InSb$_{3}$Se$_{3}$Te$_{3}$, freestanding sheet, constrained to the BiSb$_{3}$Se$_{3}$Te$_{3}$ lattice / GGA-PBEsol (remark: doubtful) / VBM depth below vacuum 5.37 eV
SnCdS$_{2}$, freestanding sheet, constrained to the SnCdSe$_{2}$ lattice / r²SCAN (remark: doubtful) / VBM depth below vacuum 6.02 eV
CrPSe4, sheet / rSCAN / VBM depth below vacuum 5.69 eV
In$_{2}$GaSe$_{3}$, freestanding sheet, ε$_{xx}$ = +1%, other strain components zero, x ∥ shortest lattice vector / WC / VBM depth below vacuum 5.63 eV